Simulation summary

We ran LAK with a full core hole on r2SCAN geometries on an O atom (neighbours Zn at 1.91 Å (which has 4 O), Ga at 1.94 Å (5 O), In at 2.06 Å (5 O)) in amorphous InGaZnO4 of low density (5.53 g/cm³) (defect-free, quenched sample 1, 1 eV broadening, energy scale calibrated to ZnO's measured peak) (remark: such values missed their lab check; a learned potential made the glass) and found that its onset energy of the oxygen K-edge NEXAFS spectrum at the 0.25 Mb level is 531.11 eV, its E_centroid (O K-edge XAS, 528–548 eV) is 538.59 eV, its oxygen K-edge absorption peak energy (1st of 5 peaks) is 534.5 eV, its absorption peak position E_peak at the O K edge (peak 2 of 5) is 538.9 eV, its O K-edge XAS peak energy E_peak (3rd of 5) is 541.4 eV and its E_peak (O K-edge XAS, peak 4 of 5) is 544.0 eV.